Crystal	Symmetry	Case	Functional	Remark	Result
AlPt	P2₁3	freestanding [111]-oriented nanowire, 0.42 nm in diameter,, 8 atoms/cell, cell formula Al₄Pt₄, 300 K, I ∥ wire axis	PBEsol on rescaled r²SCAN geometries	not checked against measurements; partly reconstructed from the ideal cut	ballistic-limit conductance (chemical potential shift Δμ = -0.2 eV) 0.680 G₀; ballistic-limit conductance (chemical potential shift Δμ = -0.1 eV) 0.0428 G₀; ballistic-limit conductance (chemical potential shift Δμ = +0.1 eV) 0.0086 G₀; ballistic-limit conductance (chemical potential shift Δμ = +0.2 eV) 0.263 G₀
elementary step CH₂CH* + * → C₂H₂* + H* on C54-TiSi₂(111) with Si termination	-	-	r²SCAN+rVV10//rev-vdW-DF2	not checked against measurements	ΔrE for separately adsorbed species 0.05 eV
amorphous form of InGaZnO₄	-	Zn atom (bonded to 4 O; 3.76 Å from the defect) at an O vacancy holding one H (charge +1; as H on metal; the missing O was bonded to 3 In and 1 Ga; nearest metals In at 2.2 Å, Ga at 2.3 Å, In at 2.3 Å, In at 2.7 Å and Ga at 3.6 Å)	DFT-r2SCAN	not checked against measurements; a learned potential made the glass; without the cell's charged background, about 0.2 eV higher per unit of positive charge; with the core hole its sign may differ	initial-state zinc 1s core-electron binding energy minus its mean value in the film without defects -0.21 eV; defect-induced initial-state shift in the Zn 1s binding energy of the same atom -0.01 eV
(0001)-oriented β-Si₃N₄ covered by NH₂ and NH species at respective areal densities of 6.0 and 6.0 per nm²	-	etch step (*N)2(*NH)Zr(NH2) + HCl(g) → (*N)2(*NH)ZrCl + NH3(g) (HCl replacing NH2; Zr in place of the reacting Si atom; the site also has a dative bond to *NH), 1.50 nm² surface cell	transition-state theory on rev-vdW-DF2//r²SCAN+rVV10	r2SCAN+rVV10 missed its lab check on barriers; a barrierless path may exist; a higher saddle may lie on the way; the products lie above the transition state; the saddle covers only a later part of the step; the saddle may be that of another motion	barrier-crossing rate constant from the first point on the reaction path at 25 °C, expressed as log10(k/s⁻¹) 7.7; barrier-crossing rate constant from the first point on the reaction path at 250 °C, expressed as log10(k/s⁻¹) 9.9; barrier-crossing rate constant from the first point on the reaction path at 600 °C, expressed as log10(k/s⁻¹) 11.1
one added water molecule (whole or as two hydroxyls) in amorphous In-Ga-Zn oxide (In:Ga:Zn = 3:2:1)	-	at a site beside a void where it rests at charge 0 as two hydroxyls, with O bonded to Ga at 1.85 Å, In at 2.07 Å, and O bonded to Ga at 1.98 Å, In at 2.22 Å, In at 2.53 Å	DD-PBE0	a learned potential made the glass; not checked against measurements, and a related check on crystals missed; one site in one model	energy difference ΔE (two hydroxyls minus intact molecule) -0.61 eV
adsorbate-free Ru (0001) facet	-	Sn atom (in C6H18N3Sn; bonded to 3 N, and to Ru of the surface) of reacted Sn(NMe2)4 (split into C6H18N3Sn (on Ru) and C2H6N (on Ru)), areal coverage of 0.99 per square nanometer	r²SCAN on r²SCAN+rVV10 geometries	other products may be lower	ground-state q_Bader(Sn) 1.44 e; atoms-in-molecules (AIM) charge on Sn with the core vacancy present and its charge counted 1.50 e; core-hole-induced increase in the adsorbate's Bader electron count (overestimates CT) 0.87
Li + Ca system (two neutral atoms in free space)	-	spin-polarized (unrestricted), lowest state found	scalar-relativistic r²SCAN	-	excess of α over β electrons at an interatomic distance of 1.3 Å 3; excess of α over β electrons at an interatomic distance of 1.4 Å 3; excess of α over β electrons at an interatomic distance of 1.5 Å 3; excess of α over β electrons at an interatomic distance of 1.6 Å 3; excess of α over β electrons at an interatomic distance of 1.8 Å 1; excess of α over β electrons at an interatomic distance of 2.6 Å 1
bond scission of adsorbed CH₂C(O)CHCHCHC that gives CH₂C(O)CCHCHC* and H* on rhodium (211)	-	-	r²SCAN+rVV10//rev-vdW-DF2	not checked against measurements; the slab's lower magnetic state isn't used	ΔrE for separately adsorbed species -0.28 eV
gaseous MoO2Br	-	10 Pa in N₂ carrier gas at 100 Pa	unimolecular rate theory on r²SCAN-D4//PBE0-D3(BJ)	the same calculation in ωB97M-V missed its lab check on main-group rates	decadic logarithm of the maximum total rate coefficient for single-step unimolecular decomposition in s⁻¹ at 100 °C -40.9; decadic logarithm of the maximum total rate coefficient for single-step unimolecular decomposition in s⁻¹ at 200 °C -29.6; decadic logarithm of the maximum total rate coefficient for single-step unimolecular decomposition in s⁻¹ at 300 °C -22.4; decadic logarithm of the maximum total rate coefficient for single-step unimolecular decomposition in s⁻¹ at 400 °C -17.3
amorphous HfO₂ surface with an OH density of 6.7 nm⁻²	-	reaction MoCl5 → MoCl4* + Cl* at a full inhibitor layer of aniline (bound by aniline + OH* → C6H6N* + H2O; 4.2 per nm²), 1.19 nm² supercell	r²SCAN+rVV10	not checked against measurements; an unconfirmed saddle; one patch of a glass that a learned potential made	transition-state energy relative to the separated reactants 0.78 eV; inhibitor-induced shift in transition-state energy (inhibited minus uninhibited surface, each at its best site) 3.36 eV
α-cristobalite SiO₂(101) terminated by 4.9 non-geminal single silanol groups per nm²	-	reaction O-MoCl4* + GeH4 → O-MoHCl3* + GeH3Cl (ligand swap with a co-reactant; following O-H* + MoCl5 → O-MoCl4* + HCl; the grafted Mo is bonded to one O of the surface), 1.63 nm² surface cell	RPBE//r²SCAN+rVV10	not checked against measurements	energy barrier measured from the adsorbed state 0.89 eV; transition-state energy relative to the separated reactants 1.15 eV; activation energy of the reverse reaction starting from the adsorbed products 0.71 eV; maximum uphill energy along the full pathway through desorption, from any state to any later one 1.15 eV
V_O + 2 H near the a-HfO₂/a-In₃GaZn₂O₈ interface	-	at a depth of 0.5 Å in amorphous In₃GaZn₂O₈ from interface 1	DFT-r2SCAN	one site in one model; a lower structure may be missing; not checked against measurements	energy of reaction for passivation, atoms referenced to H₂ molecules, Fermi energy at midgap of a-In₃GaZn₂O₈ (negative = exothermic) -1.17 eV